omega-Ta in P6/mmm / LDA / mean density of states in a window of roughly ±0.2 eV centred on E_F: 1.009 states/eV per atom / mean magnitude of the group velocity on the Fermi surface: 4.549 10⁵ m/s / elastic stiffness c11: 310.3 GPa / elastic stiffness c12: 184.8 GPa / elastic stiffness c13: 106.0 GPa / elastic stiffness c33: 448.1 GPa
InN in P-6m2 / LDA / mean density of states in a window of roughly ±0.2 eV centred on E_F: 0.164 states/eV per atom / mean magnitude of the group velocity on the Fermi surface: 4.162 10⁵ m/s / E − E_WZ: 550.9 meV per atom
GaB2AsSb2 in P3m1 / r²SCAN / mean density of states in a window of roughly ±0.2 eV centred on E_F: 0.126 states/eV per atom
cubic CuLi3 in Pm-3m / r²SCAN / mean density of states in a window of roughly ±0.2 eV centred on E_F: 0.345 states/eV per atom
orthorhombic Ti2ZrSi2Ge in Cmmm, under 15 GPa / r²SCAN / mean density of states in a window of roughly ±0.2 eV centred on E_F: 0.456 states/eV per atom
monoclinic Ti5CN4 in C2/m, under biaxial strain of -1% in the (001) plane / LDA / mean density of states in a window of roughly ±0.2 eV centred on E_F: 0.340 states/eV per atom
cubic RuPbO3 in Pm-3m, lattice fixed to that of BaRuO3 / GGA-PBE / mean density of states in a window of roughly ±0.2 eV centred on E_F: 0.498 states/eV per atom / spin polarization P close to the Fermi level: -10.99 % / largest single-site spin moment (m_max): 1.185 μ_B
rhombohedral LaNd in R-3m, under biaxial strain of -0.75% in the (0001) plane / GGA-PBE / mean density of states in a window of roughly ±0.2 eV centred on E_F: 2.689 states/eV per atom / mean magnitude of the group velocity on the Fermi surface: 2.057 10⁵ m/s / spin polarization P close to the Fermi level: 50.22 % / largest single-site spin moment (m_max): 3.292 μ_B / E_strain: 0.736 meV per atom / average of the two in-plane principal stresses (tension taken as positive): -0.401 GPa
trigonal TaCrS2Se2 in P3m1, under biaxial strain of +1.5% in the (0001) plane / LDA / mean density of states in a window of roughly ±0.2 eV centred on E_F: 0.576 states/eV per atom / E_strain: 6.175 meV per atom / average of the two in-plane principal stresses (tension taken as positive): 3.530 GPa
tetragonal PdZrCu2 in P4/mmm / GGA-PBEsol / mean density of states in a window of roughly ±0.2 eV centred on E_F: 0.800 states/eV per atom / mean magnitude of the group velocity on the Fermi surface: 3.558 10⁵ m/s
SiSn in P-3m1 / GGA-PBE (remark: doubtful) / mean density of states in a window of roughly ±0.2 eV centred on E_F: 0.277 states/eV per atom
corundum-type Ti2O3 in R-3c, +1% biaxial strain in the (10-10) plane / GGA-PBE (remark: doubtful) / mean density of states in a window of roughly ±0.2 eV centred on E_F: 0.448 states/eV per atom
CdHgTe2 in P4/mmm / LDA / mean density of states in a window of roughly ±0.2 eV centred on E_F: 0.463 states/eV per atom / mean magnitude of the group velocity on the Fermi surface: 7.179 10⁵ m/s
rock salt YP in Fm-3m / LDA / mean density of states in a window of roughly ±0.2 eV centred on E_F: 0.118 states/eV per atom
rutile-type RuO2, under 9 GPa / GGA-PBEsol / mean density of states in a window of roughly ±0.2 eV centred on E_F: 0.535 states/eV per atom
orthorhombic TiRuS4 in Cmmm, under 2.5 GPa / LDA / mean density of states in a window of roughly ±0.2 eV centred on E_F: 0.611 states/eV per atom